Computed values

According to rev-vdW-DF2, TiMoTe$_4$ [P-6m2] ((0001)-plane biaxial strain: +3%, cell clamped out of plane) (remark: doubtful) has an energy relative to the unstrained cell of 18.08 meV/atom.

According to GGA-PBEsol, RbYS$_2$ [R-3m] (under biaxial strain of -1% in the (11-20) plane) has an energy relative to the unstrained cell of 1.658 meV/atom and a mean in-plane stress, positive in tension of -1.028 GPa.